Simulation summary

[HSE06 on r²SCAN geometries] amorphous Ga-Zn-O with Ga:Zn = 1:2, Zn atom (bonded to 5 O; 4.00 Å from the defect) at an O vacancy (charge 0; the missing O was bonded to 1 Ga and 2 Zn; nearest metals Zn at 1.3 Å, Ga at 1.6 Å, Zn at 2.2 Å, Zn at 3.4 Å and Ga at 3.4 Å) (remark: such values missed their lab check; a learned potential made the glass): ⁶⁷Zn NMR quadrupolar coupling parameter C_Q = -20.3 MHz
[HSE06 on r²SCAN geometries] amorphous Ga-Zn-O with Ga:Zn = 1:5, Zn atom (bonded to 5 O; 2.80 Å from the defect) at an O vacancy with one H 2.1 Å away (charge -1; as H on metal; the missing O was bonded to 1 Ga and 2 Zn; the metals nearest to the vacant site are Ga at 1.4 Å, Zn at 1.7 Å, Zn at 1.7 Å, Zn at 2.9 Å and Ga at 3.2 Å) (remark: such values missed their lab check; a learned potential made the glass; metals trap two of the electrons, and in HSE06 such forms are almost never as stable as charge +1): ⁶⁷Zn NMR quadrupolar coupling parameter C_Q = 20.1 MHz